{"compound": "Al2AuPtCa", "space_group": "Fmm2, orthorhombic", "method": "DFT-r2SCAN", "bulk modulus B0 [GPa]": 96}
{"compound": "GaAlAu2Zr2", "space_group": "P-4m2, tetragonal", "method": "N12", "bulk modulus B0 [GPa]": 124}
{"compound": "Bi2ZrHf3As2", "space_group": "P3m1, trigonal", "method": "DFT-PBEsol", "bulk modulus B0 [GPa]": 113}
{"compound": "Co4NiPd3", "space_group": "P-6m2", "method": "PET-OMat-S (machine-learned potential)", "bulk modulus B0 [GPa]": 174}
{"compound": "PbZn3S4", "space_group": "Pm-3m, cubic", "method": "DFT-PBEsol", "bulk modulus B0 [GPa]": 79}
{"compound": "GeBiTe3", "space_group": "C2/m, monoclinic", "method": "PET-OMat-S (machine-learned potential)", "bulk modulus B0 [GPa]": 29}
{"compound": "VGdO3", "space_group": "Pnma, orthorhombic", "method": "DFT-PBEsol", "remark": "not the ground state", "bulk modulus B0 [GPa]": 197}
{"compound": "SnGeSi14C4", "space_group": "Pm", "method": "PET-OMat-S (machine-learned potential)", "bulk modulus B0 [GPa]": 99}
{"compound": "AgPSe", "space_group": "Pnma, orthorhombic", "method": "DFT-PBEsol", "bulk modulus B0 [GPa]": 58}
{"compound": "Sc3AsS2", "space_group": "C2/m, monoclinic", "method": "DFT-HSE06", "bulk modulus B0 [GPa]": 102}
{"compound": "Hg5SeTe4", "space_group": "I-4, tetragonal", "method": "PET-OMat-S+D3(BJ) (machine-learned potential)", "bulk modulus B0 [GPa]": 40}
{"compound": "MoWTa2S8", "space_group": "P-6m2, hexagonal", "method": "rev-vdW-DF2", "bulk modulus B0 [GPa]": 57}
{"compound": "Sc2PBi", "space_group": "R-3m, rhombohedral", "method": "PET-OMAD-S (machine-learned potential)", "bulk modulus B0 [GPa]": 78}
{"compound": "WTiB2", "space_group": "Pmc21, orthorhombic", "method": "DFT-PBEsol", "bulk modulus B0 [GPa]": 297}
{"compound": "Ni4Pt5Co4", "space_group": "I4/m, tetragonal", "method": "DFT-PBEsol", "bulk modulus B0 [GPa]": 246}
{"compound": "La2YLuO6", "space_group": "R3", "method": "DFT-PBEsol", "bulk modulus B0 [GPa]": 127}
{"compound": "Zn2Fe", "space_group": "I41/amd, tetragonal", "method": "MACE-MPA-0 (machine-learned potential)", "bulk modulus B0 [GPa]": 112}
{"compound": "Ba2SrS3", "space_group": "P-3m1", "method": "PET-MAD-S 1.6 (machine-learned potential)", "bulk modulus B0 [GPa]": 47}
{"compound": "Ti3MoCu2", "space_group": "P4/mmm", "method": "SevenNet-0 (machine-learned potential)", "bulk modulus B0 [GPa]": 123}
{"compound": "CdZn2Co6Si3", "space_group": "Cmmm, orthorhombic", "method": "DFT-HSE06", "bulk modulus B0 [GPa]": 189}
{"compound": "Al2AgSrSi", "space_group": "Imm2, orthorhombic", "method": "DFT-PBEsol", "bulk modulus B0 [GPa]": 71}
{"compound": "Hf3P", "space_group": "I-4, tetragonal", "method": "DFT-PBEsol", "bulk modulus B0 [GPa]": 146}
{"compound": "ZnCuBa2", "space_group": "R3m, rhombohedral", "method": "DFT-PBEsol", "bulk modulus B0 [GPa]": 16}
{"compound": "Mo2W3Ta2", "space_group": "C2/m, monoclinic", "method": "PET-OMat-S (machine-learned potential)", "bulk modulus B0 [GPa]": 253}
{"compound": "ZnBeGe2As4", "space_group": "I-4, tetragonal", "method": "PET-MAD-S 1.6+D3(BJ) (machine-learned potential)", "bulk modulus B0 [GPa]": 70}
{"compound": "Ag3Co5", "space_group": "P3m1, trigonal", "method": "PET-OMat-S (machine-learned potential)", "bulk modulus B0 [GPa]": 137}
{"compound": "Ti3HfAs2P2", "space_group": "P3m1, trigonal", "method": "DFT-PBEsol", "bulk modulus B0 [GPa]": 142}
{"compound": "Ga3InTi2Ca", "space_group": "Fmm2, orthorhombic", "method": "DFT-r2SCAN", "bulk modulus B0 [GPa]": 85}
{"compound": "GaAlBe2Si2N6", "space_group": "P1, triclinic", "method": "SevenNet-l3i5 (machine-learned potential)", "bulk modulus B0 [GPa]": 206}
{"compound": "NbTaIn2O8", "space_group": "P2, monoclinic", "method": "DFT-PBEsol", "bulk modulus B0 [GPa]": 178}
{"compound": "ZrHfK2O6", "space_group": "Cm, monoclinic", "method": "DFT-r2SCAN", "bulk modulus B0 [GPa]": 110}
{"compound": "Zn2Cu7Ca3", "space_group": "R-3m, rhombohedral", "method": "DFT-PBEsol", "bulk modulus B0 [GPa]": 83}